{"compound": "pristine RuAl(110)", "system": "Cl atom (bonded to Si) of intact adsorbed SiMeCl3, θ = 1.00 nm⁻²", "method": "r2SCAN ΔSCF on r2SCAN+rVV10 geometries", "remark": "not checked against measurements; at best metastable, as a reacted form is lower", "initial-state part of the Cl 2p3/2 shift (relative to Cl bonded to Si in gaseous SiMeCl3, after adding the adsorbate-free surface's work function) [eV]": 0.97}